We ran rev-vdW-DF2 on RhCl(CO) on the Si-terminated RhSi(011) surface (MnP type, axes b < a < c) with a precoverage of 15.2 Si per nm² (surface cell area 1.58 nm²) (remark: this method missed its lab check on clean surfaces; an adsorbed state may be short-lived) and found that its formation energy w.r.t. Rh(s) + CH4(g) + H2O(g) + HCl(g) + H2(g) is -0.14 eV.
We ran HISS on interstitial O near the interface of amorphous SiO2 on amorphous InGaZnO4 (5.1 Å into the amorphous InGaZnO4 from interface 1, bonded to 1 O at charge +2, bonded to 1 Ga + 1 In + 1 Zn at charge 0, Fermi level at the VBM of amorphous InGaZnO4, against O2 molecules) (remark: one site in one model; includes a wider rearrangement of the stack; not converged with the cell's size; its depth differs with its charge; not checked against measurements) and found that its E_f (q = +2) is -3.01 eV.
When SiH3 on Rh(211) precovered with C5HF6O2 (hfac) at 1.7 per nm² (1.78 nm² cell, hfac: hexafluoroacetylacetonate) is calculated with rev-vdW-DF2 (remark: this method missed its lab check on clean surfaces; an adsorbed state may be short-lived; the layer has a lower arrangement that the search missed; the search may have missed a lower arrangement of the layer), the E_f (vs. SiH4(g), H2(g)) is -2.45 eV.
When Al(CH3CH(CH2)CH3)(EtCp) adsorbed on Al-terminated Ni2Al3(10-11) is calculated with RPBE//rev-vdW-DF2 (remark: the same calculation in rev-vdW-DF2 missed its lab check; an adsorbate's ring lies on the surface, and has nearly left its metal), the reaction energy of formation from solid aluminum, gaseous CH4 and gaseous H2 is 11.03 eV.
When adsorbed Ni(CO) on NiAl(110) (mixed Al/Ni termination, Al(CH3) precoverage 4.3 nm⁻²) (surface cell area 0.94 nm²) is calculated with optB88-vdW//rev-vdW-DF2 (remark: the same calculation in rev-vdW-DF2 missed its lab check on clean surfaces), the ΔE_form (ref. Ni(s), CH4(g), H2O(g), H2(g)) is 0.19 eV and the coverage-induced change in adsorption energy from the clean surface (positive if weaker) is -1.65 eV.
We ran HISS on gallium vacancy in the vicinity of the interface between a pseudomorphic Al0.5Ga0.5N layer and GaN(0001) (depth 3.6 Å in GaN, interface 1, Ga-polar (0001) surface of GaN facing Al0.5Ga0.5N, 4 N first neighbours, Fermi level at GaN VBM, relative to α-Ga) (remark: one site in one model; the defect moves or rebonds away from this site; includes a wider rearrangement of the stack; a hybrid's energy for a metal is a doubtful reference; not checked against measurements) and found that its E_f (q = +4) is 4.41 eV.
When O vacancy near the amorphous Al2O3/amorphous SiO2 interface (a-SiO2 side, 0.5 Å from interface 1, local coordination 1 Al + 1 Si, Fermi level at the valence band maximum of a-Al2O3, O2 molecule reference) is calculated with HISS (remark: one site in one model; a lower state of another sort isn't counted; not checked against measurements), the E_f (q = +2) is 0.07 eV.
We ran rev-vdW-DF2 on SiHCl2 adsorbed on Si-terminated C54-TiSi2(111) precovered with 10.3 CH3 per nm² (1.36 nm² cell) (remark: this method missed its lab check on clean surfaces; the surface itself rearranges; includes a transfer of charge that depends on the cell, and is probably overstated; the layer has a lower arrangement that the search missed; may include a further rebuilding of the surface) and found that its formation energy relative to HCl(g), SiH4(g) and H2(g) is -0.70 eV.
When an O vacancy near the interface of amorphous ZrO2 on amorphous Al2O3 (0.6 Å into the amorphous ZrO2 from interface 1, at a site bonded to 3 Zr, Fermi level at the VBM of amorphous ZrO2, against O2 molecules) is calculated with HISS (remark: one site in one model; not checked against measurements), the E_f (q = 0) is 6.09 eV.
When C2H5 on CH3-precovered Ru(0001) (5.9 CH3/nm²) (surface cell area 1.02 nm²) is calculated with optB88-vdW//rev-vdW-DF2 (remark: the same calculation in rev-vdW-DF2 missed its lab check on clean surfaces), the E_f (vs. CH4(g), H2(g)) is 0.99 eV and the coverage-induced change in adsorption energy from the clean surface (positive if weaker) is 0.16 eV.
When Cp adsorbed on Si-terminated Mo5Si3(110) is calculated with rev-vdW-DF2 (remark: this method missed its lab check), the E_f (vs. CH4(g), H2(g)) is 5.19 eV.
We ran RPBE//rev-vdW-DF2 on Ir(100) with adsorbed cyclo-C(O)CCHCHCCCH2CH2 (remark: the same calculation in rev-vdW-DF2 missed its lab check) and found that its formation energy relative to H2O(g), CH4(g) and H2(g) is 10.41 eV.
We ran HSE06 on V_Ga close to the interface of Al2O3 on the Ga-terminated (001) face of GaAs (3.2 Å into the GaAs from interface 1, the upper cation-terminated (001) face of GaAs against Al2O3, at a site bonded to 4 As, Fermi level at the VBM of GaAs, against α-Ga) (remark: one site in one model; includes a wider rearrangement of the stack; the defect moves or rebonds away from this site; not converged with the cell's size; a hybrid's energy for a metal is a doubtful reference; not checked against measurements) and found that its E_f (q = +3) is 0.86 eV, its E_f (q = +2) is 1.18 eV and its E_f (q = +1) is 1.32 eV.
We ran RPBE//rev-vdW-DF2 on SiH3SiH2SiH2 adsorbed on the Si-terminated NiSi2(111) surface pre-covered by 8.7 Cl nm⁻² (surface cell area 1.15 nm²) (remark: the same calculation in rev-vdW-DF2 missed its lab check on clean surfaces; the surface itself rearranges; the layer rearranges into a higher form than its reference, and a lower one may exist) and found that its E_f (vs. SiH4(g), H2(g)) is 2.07 eV.
When the N_O defect near the interface of SiO2 with the polar faces of GaN (6.0 Å into the amorphous SiO2 from interface 2, the N face, (000-1), of GaN against SiO2, at a site bonded to 2 Si, Fermi level at the VBM of GaN, against N2 molecules and O2 molecules) is calculated with r2SCAN (remark: one site in one model; includes a wider rearrangement of the stack; not converged with the cell's size; not checked against measurements), the E_f (q = +2) is 3.94 eV.
When interstitial O near the interface of Al2O3 on cation-terminated In0.5Ga0.5As(001) (9.0 Å into the In0.5Ga0.5As from interface 2, the lower cation-terminated (001) face of In0.5Ga0.5As against Al2O3, bonded to 1 As + 1 Ga at charge 0, bonded to 2 Ga + 2 In at charge -2, Fermi level at the VBM of In0.5Ga0.5As, against O2 molecules) is calculated with HSE06 (remark: one site in one model; not checked against measurements), the E_f (q = 0) is -1.04 eV.
When interstitial B near the interface of amorphous Al2O3 on amorphous InGaZn4O7 (1.2 Å into the amorphous InGaZn4O7 from interface 1, bonded to 3 O at charge +3, bonded to 3 O at charge +1, Fermi level at the VBM of amorphous InGaZn4O7, against α-rhombohedral B) is calculated with r2SCAN (remark: one site in one model; includes a wider rearrangement of the stack; not converged with the cell's size; not checked against measurements), the E_f (q = +1) is -1.60 eV.
We ran HISS on interstitial H near the interface of SiO2 on the polar faces of 4H-SiC (model 3) (1.2 Å into the amorphous SiO2 from interface 1, the Si face, (0001), of 4H-SiC against SiO2, bonded to 1 C at charge +1, bonded to 1 Si at charge -1, Fermi level at the VBM of 4H-SiC, against H2 molecules) (remark: one site in one model; not checked against measurements) and found that its E_f (q = +1) is -2.26 eV, its E_f (q = 0) is -0.21 eV and its E_f (q = -1) is 2.95 eV.
We ran r2SCAN on interstitial fluorine in amorphous indium gallium zinc oxide (In:Ga:Zn = 1:2:1) (site where it relaxes to a fluoride ion in charge state -1, d(F–Zn) = 1.97, 2.10 Å, d(F–Ga) = 1.99 Å, E_F = E_CBM, μ_F = ½E(F2)) (remark: a learned potential made the glass; not checked against measurements; one site in one model) and found that its E_f (q = -1) is -3.19 eV.
We ran rev-vdW-DF2 on SiCl2OH adsorbed on the Si-terminated Mo3Si(110) surface pre-covered by 11.8 O nm⁻² (surface cell area 1.35 nm²) (remark: this method missed its lab check on clean surfaces; the surface itself rearranges; the layer rearranges into a lower form than its reference) and found that its formation energy referenced to gas-phase H2O, SiH4, HCl and H2 is -2.96 eV and its coverage-induced change in adsorption energy from the clean surface (positive if weaker) is 0.77 eV.
When Al(N(CH3)2) adsorbed on Al/Rh-terminated RhAl(110) precovered with 4.0 Cl per nm² (surface cell area 1.01 nm²) is calculated with RPBE//rev-vdW-DF2 (remark: the same calculation in rev-vdW-DF2 missed its lab check on clean surfaces), the ΔE_form (ref. Al(s), CH4(g), NH3(g), H2(g)) is 0.90 eV and the coverage-induced change in adsorption energy from the clean surface (positive if weaker) is 0.14 eV.
We ran RPBE//rev-vdW-DF2 on CH3NC(CH3)NCH on the Co/Si-terminated (110) surface of CoSi2 (remark: the same calculation in rev-vdW-DF2 missed its lab check) and found that its formation energy relative to CH4(g), NH3(g) and H2(g) is 5.57 eV.
When S on O's site near the interface of amorphous HfO2 on monolayer WS2 (3.0 Å into the amorphous HfO2 from interface 1, at a site bonded to 3 Hf, Fermi level at the VBM of monolayer WS2, against orthorhombic S8 and O2 molecules) is calculated with HSE06+D3(BJ) (remark: one site in one model; not checked against measurements), the E_f (q = 0) is 3.91 eV.
When Al(N(CH3)2) adsorbed on Al-terminated D023-ZrAl3(110) is calculated with optB88-vdW//rev-vdW-DF2 (remark: the same calculation in rev-vdW-DF2 missed its lab check), the ΔE_form (ref. Al(s), CH4(g), NH3(g), H2(g)) is 0.75 eV.
When interstitial H near the interface of SiO2 on Si(001) (model 3) (1.3 Å into the amorphous SiO2 from interface 1, bonded to 1 Si at charge +1, bonded to 1 Si at charge -1, Fermi level at the VBM of Si, against H2 molecules) is calculated with HSE06 (remark: one site in one model; its rebonding leaves an atom further out short of a bond; not checked against measurements), the E_f (q = -1) is 2.16 eV.
We ran r2SCAN on Hf on Si's site near the interface of pseudomorphic Si0.75Ge0.25 on Si(001) (2.0 Å into the Si from interface 1, at a site bonded to 4 Si, Fermi level at the VBM of Si0.75Ge0.25, against hcp Hf and Si) (remark: one site in one model; includes a wider rearrangement of the stack; not checked against measurements) and found that its E_f (q = +2) is 3.18 eV.
We ran RPBE//rev-vdW-DF2 on AlH(CH3)2F adsorbed on Al/Ru-terminated RuAl(110) (remark: the same calculation in rev-vdW-DF2 missed its lab check) and found that its ΔE_form (ref. Al(s), CH4(g), HF(g), H2(g)) is -0.66 eV.
When interstitial O atom in the vicinity of the a-HfO2/a-Al2O3 interface (0.9 Å from interface 2 on the amorphous Al2O3 side, bonded to 2 O when charged +2 and to 2 Al + 2 Hf when charged -2, E_F at the valence-band top of amorphous HfO2, relative to molecular O2) is calculated with r2SCAN (remark: one site in one model; includes a wider rearrangement of the stack; the defect moves or rebonds away from this site; not converged with the cell's size; not checked against measurements), the E_f (q = -1) is 1.90 eV.
We ran HISS on an In vacancy near the interface of HfO2 on In-terminated InAs(001) (6.7 Å into the InAs from interface 2, the lower cation-terminated (001) face of InAs against HfO2, at a site bonded to 4 As, Fermi level at the VBM of InAs, against tetragonal In) (remark: one site in one model; a broken-symmetry spin state; a hybrid's energy for a metal is a doubtful reference; not checked against measurements) and found that its E_f (q = -1) is 4.65 eV.
We ran r2SCAN on Al on Ga's site near the interface of amorphous Al2O3 on amorphous InGaZnO4 (2.2 Å into the amorphous InGaZnO4 from interface 1, at a site bonded to 5 O, Fermi level at the VBM of amorphous InGaZnO4, against fcc Al and α-Ga) (remark: one site in one model; includes a wider rearrangement of the stack; not checked against measurements) and found that its E_f (q = +2) is -3.77 eV and its E_f (q = +1) is -2.91 eV.
We ran HSE06 on a Si vacancy near the interface in a HfO2/SiO2/Si0.75Ge0.25(001) stack, Si0.75Ge0.25 strained to Si (1.6 Å into the Si0.75Ge0.25 from interface 4, the lower (001) face of Si0.75Ge0.25 against SiO2, at a site bonded to 4 Si, Fermi level at the VBM of Si0.75Ge0.25, against Si) (remark: one site in one model; the defect moves or rebonds away from this site; not checked against measurements) and found that its E_f (q = +2) is 3.09 eV.
We ran r2SCAN on Si on Hf's site near the interface of orthorhombic Hf0.5Zr0.5O2(100) on amorphous SiO2 (6.3 Å into the orthorhombic Hf0.5Zr0.5O2 from interface 1, at a site bonded to 7 O, Fermi level at the VBM of orthorhombic Hf0.5Zr0.5O2, against Si and hcp Hf) (remark: one site in one model; not checked against measurements) and found that its E_f (q = +2) is 3.91 eV, its E_f (q = +1) is 4.26 eV, its E_f (q = 0) is 4.55 eV, its E_f (q = -1) is 8.82 eV and its E_f (q = -2) is 13.04 eV.